Calculated properties

With rev-vdW-DF2, we obtain for the band of the O-H stretch of OH bonded to Si (one mode per cell) at the reacting site after the step O-HfBr3* + NH3 → O-HfBr2(NH2)* + HBr (earlier: HfBr4 binds at O-H and loses Br as HBr) on α-cristobalite SiO2(101) with 4.9 single silanols per nm² (1.6 nm² cell) (remark: the product may have lower forms) a mean length of the bonds involved in the stretch of 0.972 Å.